## Al (Fm-3m), in shear on (111) along [1-10], other stresses relaxed
r2SCAN results
shear-induced dilatation at 1.4% shear strain: 0.0 %
shear-induced dilatation at 3.5% shear strain: 0.1 %
shear-induced dilatation at 7% shear strain: 0.4 %
shear-induced dilatation at 10.5% shear strain: 0.8 %
shear-induced dilatation at 14% shear strain: 1.3 %

## aqueous conversion of [Zn(SO4)2(H2O)4]²⁻ (octahedral, singlet, ligand bound by 2 sulfuryl O) to [Zn(SO4)2(H2O)3]²⁻ (square pyramidal, singlet, ligand bound by 2 sulfuryl O), balanced by liquid water; ligand, in any protonation state: sulfate
ωB97M-V/SMD//B3LYP-D4 with no outer waters results
remark: not checked against measurements
ΔG°(25 °C): 3.9 kJ mol⁻¹

## fcc Cu(111) / 1 atomic plane of hcp Ru(0001) / fcc Cu(111) junction, films in order from the bottom, supercell of 13/12/13 surface cells, strained ≤ 1.8% to match, close-packed rows of each film at 16° then 16° to those of the film below, no misorientation between the two leads
PBEsol results
remark: the same calculation in r2SCAN missed its lab check; an idealized interface; a layer is distorted or partly rebuilt; a lower structure may exist
interfacial adhesion energy between the Ru and the upper Cu: 3.88 J/m^2

## bare amorphous Al2O3, surface Al atom (bonded to 4 O; 2.4 Å below the adsorbate-free surface's top heavy atom) beside reacted SiCl4 (split into Cl2Si (on O) and 2 × Cl (on Al)), coverage 0.90 per nm²
PBEsol ΔSCF on r2SCAN+rVV10 geometries results
remark: its lab check passed, but had no case like this; one small patch, and a learned potential made the glass; other products may be lower
Al 2p3/2 chemical shift referenced to the substrate's own Al 2p3/2 line: 0.60 eV

## clean TiN(100), reaction BuCCH → C6H9* + H* (by C-H scission, on the surface's metal atoms; BuCCH = 1-hexyne), surface cell area 1.16 nm², p = 10 Pa
transition-state theory on rev-vdW-DF2//r2SCAN+rVV10 results
remark: this method missed its lab check on sticking probabilities; assumes that the H is carried off
log10 of the net rate per site in s⁻¹ at 150 °C, ignoring competing reactions: -3.3
log10 of the net rate per site in s⁻¹ at 250 °C, ignoring competing reactions: -2.9
log10 of the net rate per site in s⁻¹ at 350 °C, ignoring competing reactions: -2.5
log10 of the net rate per site in s⁻¹ at 450 °C, ignoring competing reactions: -2.2

## As-doped wurtzite AlN (4.17% anion substitution), no applied stress or strain, Al48N46As2 cell, mono-domain
PBEsol results
remark: not checked against measurements
elastic constant C11: 354 GPa
elastic constant C12: 132 GPa
elastic constant C13: 99 GPa
elastic constant C33: 348 GPa
elastic constant C44: 103 GPa

## gas-phase reaction SeH(OiPr) → SeH(OH) + propene
transition-state theory on PBE0-D3(BJ) results
remark: not checked against measurements
log10 k∞ (s⁻¹) at 200 °C: -11.1
log10 k∞ (s⁻¹) at 300 °C: -6.8
log10 k∞ (s⁻¹) at 400 °C: -3.7

## monoclinic ZrO2 (P2_1/c), Zr-site Ti, charge -2, spin 1, about C1 symmetry, nucleus: O with 2 Zr at 1.98 to 2.06 Å and 1 Ti at 2.15 Å, 2.15 Å from the atom with the most spin
HSE06 results
N_p↑ − N_p↓ in the atom's PAW sphere: -0.004 electrons

## w-AlN, Al-site Zn, charge state -1
PBEsol (partly with r2SCAN force constants) + T-matrix results
remark: not checked against measurements; the defect's scattering is probably a little low; a weak resonance can come from the cell's size
frequency of resonant phonon scattering: 4.6 THz

## bare W(110), reaction Hf(NMe2)4 → Hf(NMe2)3* + NMe2* (Hf(NMe2)4 = tetrakis(dimethylamido)hafnium) at a full inhibitor layer of (dimethylamino)trimethylsilane (bound by SiMe3(NMe2) → SiC5H14N* + ½ H2; 2.0 per nm²), 1.48 nm² cell, gas at 10 Pa
transition-state theory on optB88-vdW//r2SCAN+rVV10 results
remark: not checked against measurements; an unconfirmed saddle; other bonds change too; the inhibitors move aside, over an unknown barrier; the product can fall back, so it assumes a further step that takes 1 s; with estimated vibrations
log10 of the net rate per site in s⁻¹ at 150 °C, ignoring competing reactions: -29.7
log10 of the net rate per site in s⁻¹ at 250 °C, ignoring competing reactions: -27.8
log10 of the net rate per site in s⁻¹ at 350 °C, ignoring competing reactions: -26.5

## ZrO2:Sm (Pca2₁, 18.8% cation-site substitution, 4.69% of O sites vacant for charge balance), σ = 0, Zr26Sm6O61 SQS (one configuration), homogeneous P reversal through P4_2/nmc
HSE06 on r2SCAN+rVV10 geometries results
remark: not checked against measurements; the polar phase is strongly distorted; the reversed state isn't stable
barrier to reach the tetragonal phase: 0.9 meV per formula unit

## gas-phase dissociative electron attachment e⁻ + W(tBu)Cl5 → WCl5 + tBu⁻
r2SCAN-D4//ωB97X-D3(BJ) results
remark: not checked against measurements
thermodynamic threshold (T = 0 K): 0.75 eV

## rock salt MgO, Mg-site P, 1×10²⁰ cm⁻³ of defects in the +3 charge state, neglecting phonon-carrier scattering
r2SCAN + T-matrix and Boltzmann transport results
remark: this method missed its lab check on dopants that give free carriers
mean inverse phonon lifetime at 2 THz from the defect mass difference alone: 0.0070 ns⁻¹
mean inverse phonon lifetime at 3 THz from the defect mass difference alone: 0.040 ns⁻¹
mean inverse phonon lifetime at 4 THz from the defect mass difference alone: 0.15 ns⁻¹
mean inverse phonon lifetime at 6 THz from the defect mass difference alone: 1.4 ns⁻¹
mean inverse phonon lifetime at 8 THz from the defect mass difference alone: 15 ns⁻¹
mean inverse phonon lifetime at 12 THz from the defect mass difference alone: 4.8 ns⁻¹

## bulk Ga2O3 (C2/m), etch reaction 1/2 Ga2O3(s) + 3 HCl(g) + 2 CO(g) → GaCl3(CO)2(g) + 1.5 H2O(g)
r2SCAN+rVV10 results
overall reaction energy per removed atom: -0.55 eV

## gaseous TiF4(PH3), name: tetrafluoro(phosphine)titanium
B2GP-PLYP-D3(BJ)//ωB97X-D3(BJ) results
remark: not checked against measurements
vertical ionization potential: 11.29 eV
adiabatic ionisation potential (AIP) for forming the cation as weakly bound fragments: 9.59 eV
EA (vertical): 0.46 eV
adiabatic EA (anion relaxes to weakly associated fragments): 1.53 eV
VDE of the anionic complex of weakly interacting fragments: 2.76 eV

## a-InGaZnO4 model prepared by cooling at 270 K/ps, O atom (bonded to 2 Ga and 1 Zn; 2.84 Å from the defect) at interstitial H (charge -1; as a hydroxyl; nearest metals Ga at 2.6 Å, Zn at 2.6 Å, Ga at 2.7 Å, Zn at 2.7 Å and In at 3.0 Å)
LAK on r2SCAN geometries results
remark: such values missed their lab check; a learned potential made the glass; it may ionize in a larger cell; metals trap two of the electrons, and in HSE06 such forms are almost never as stable as charge +1; includes a lasting rearrangement of the glass
¹⁷O quadrupolar coupling constant C_Q: 5.37 MHz